First-principles data

At the r2SCAN meta-GGA level, the N-Si pair (N(O)–Si(La)) in hexagonal La2O3 (charge +3, at a 4-fold site of O, C1 symmetry, atom: the defect's Si, with 3 O and 1 N as neighbours) shows a single-atom (Einstein) wavenumber (stiffest axis, with all other atoms held) of 690 cm-1, a single-atom (Einstein) wavenumber (middle axis, with all other atoms held) of 604 cm-1 and a single-atom (Einstein) wavenumber (softest axis, with all other atoms held) of 567 cm-1.

At the PBEsol ΔSCF on r2SCAN+rVV10 geometries level, an Al atom (in C4H10AlO; bonded to O and C, and to 3 O of the surface) of the adsorbed product of the step O-H* + AlMe2(OiPr) → O-AlMe(OiPr)* + CH4 on chlorinated α-Al2O3(0001), with 5.1 terminal Cl and 5.1 bridging OH per nm² (at a coverage of 0.73/nm²) (remark: its lab check passed, but had no case like this; the product may have lower forms) shows a core-level Al 2p3/2 binding-energy shift (relative to the substrate's own line) of -0.03 eV.

At the r2SCAN meta-GGA level, Hf on Si's site next to N on O's site in α-quartz SiO2 (P3221) (in its lowest form at each charge) (remark: the supercell may bias an open shell's anisotropy; depends on the cell's size; not checked against measurements) shows a lowest principal value of the elastic dipole (positive if it expands the crystal) (charge +2, Fermi level at the valence band top) of -19.1 eV, a middle principal value of the elastic dipole (positive if it expands the crystal) (charge +2, Fermi level at the valence band top) of 4.5 eV and a highest principal value of the elastic dipole (positive if it expands the crystal) (charge +2, Fermi level at the valence band top) of 15.0 eV.

At the LAK on r2SCAN geometries level, a Zn atom (bonded to 3 O; to 5 O without the defect; 3.62 Å from the defect) at an O vacancy (charge +2; the missing O was bonded to 2 Ga and 1 Zn; nearest metals Zn at 2.3 Å, Ga at 2.9 Å, Ga at 2.9 Å, Zn at 3.0 Å and Zn at 3.2 Å) in amorphous Ga-Zn-O with Ga:Zn = 1:5 (remark: such values missed their lab check; a learned potential made the glass; includes a lasting rearrangement of the glass; the sign means little, as η is near 1) shows a quadrupole coupling C_Q of ⁶⁷Zn of -47.1 MHz.

At the r2SCAN-D4//ωB97X-D3(BJ) level, the reactant complex of the gas-phase abstraction Ru(cymene)(chd) + CH3 → Ru(cyclo[C(CH(CH3)2)CHCHC(CH2)CHCH])(chd) + CH4 (doublet; chd: 1,3-cyclohexadiene, cymene: p-cymene) (remark: not checked against measurements) shows an enthalpy at 298 K relative to the separated reactants of -3.5 kJ/mol.

At the G0W0@ωB97X-D3(BJ)//ωB97X-D3(BJ) level, gaseous MoO2H (name: hydridodioxomolybdenum) (remark: not checked against measurements) shows a binding energy of occupied level 1 (counted from the highest, with levels of like energy grouped) of 9.2 eV, a binding energy of occupied level 2 (counted from the highest, with levels of like energy grouped) of 11.7 eV, a binding energy of occupied level 3 (counted from the highest, with levels of like energy grouped) of 11.9 eV, a binding energy of occupied level 4 (counted from the highest, with levels of like energy grouped) of 12.7 eV, a binding energy of occupied level 5 (counted from the highest, with levels of like energy grouped) of 13.1 eV and a binding energy of occupied level 6 (counted from the highest, with levels of like energy grouped) of 13.3 eV.

According to r2SCAN meta-GGA, NaCl (Fm-3m, #225) (tensile axis ∥ [110], all other σ_ij = 0) has a volume change (at 1% tensile strain) of 0.4 %, a volume change (at 2.5% tensile strain) of 1.2 %, a volume change (at 5% tensile strain) of 2.5 %, a volume change (at 7.5% tensile strain) of 3.7 %, a volume change (at 10% tensile strain) of 5.0 % and a volume change (at 12.5% tensile strain) of 6.4 %.

At the HSE06-D3(BJ) on r2SCAN+rVV10 geometries level, a bilayer of ZrSSe (Se-Zr-S from the bottom) on ZrSe2 in AbC BcA stacking (sites lettered from the bottom, anions in capitals, strained to a common lattice) (remark: not checked against measurements) shows an electrostatic potential step (vacuum above minus below) of 77.0 mV.

According to LC-ωPBE-D3(BJ)/SMD//B3LYP-D4, the aqueous cleavage of the Hf-O bond of Hf(OSiH3)2(OH)-OSiH3 (a cluster model of a silicate of Hf) by acid hydrolysis with H3O⁺ (3 further explicit waters, etchant at 1 mol/L, hydrolysis) (remark: this method missed its lab check; the change with temperature is unreliable; the metal has fewer neighbors than in many solids, so may react far more easily than its film; the metal may hold too few waters; ωB97M-V's barriers on metals are below measured ones; forms with a further bridge, which can be much lower, were left out) has a log10 of the Eyring rate per bond in s⁻¹ (80 °C, 1 mol/L of etchant) of 4.1 and a log10 of the Eyring rate per bond in s⁻¹ (160 °C, 1 mol/L of etchant) of 5.6.

According to HSE06 hybrid DFT, the B-vacancy pair (B(Si)–Vac(Si)) in β-SiC (most stable geometry for each charge state) (remark: the spin is unsure; not checked against measurements) has a relaxation volume (charge -1, Fermi level at the valence band top) of -3.0 Å³, a relaxation volume (charge -1, Fermi level at the conduction band bottom) of -2.6 Å³, a slope of the formation energy with tensile biaxial strain in the (001) plane (charge -1, Fermi level at the valence band top, minimum over orientations) of 30 meV/%, a slope of the formation energy with tensile biaxial strain in the (001) plane (charge -1, Fermi level at the valence band top, maximum over orientations) of 71 meV/%, a slope of the formation energy with tensile strain under uniaxial stress along [110] (charge -1, Fermi level at the valence band top, minimum over orientations) of 16 meV/% and a slope of the formation energy with tensile strain under uniaxial stress along [110] (charge -1, Fermi level at the valence band top, maximum over orientations) of 38 meV/%.

At the rev-vdW-DF2 level, solid Ba(C5Me5)2(C4H13N3) (C4H13N3 has SMILES NCCNCCN) (molecular solid, space group C2/c, 4 f.u. per primitive cell, ordered approximation to the disordered crystal) (remark: this method missed its lab check on differences between like compounds) shows a change in zero-point energy on sublimation of -3.9 kJ/mol.

According to DFT-LDA, the tetragonal (P42/nmc) phase of ZrO2 with cation-site La on 6.25% of cation sites and anion-site F on 3.12% of anion sites (stress-free, Zr30La2O62F2 SQS supercell, one configuration) (remark: the same calculation in r2SCAN+rVV10 missed its lab check) has an energy relative to the polar Pca21 phase of 0.8 meV per formula unit.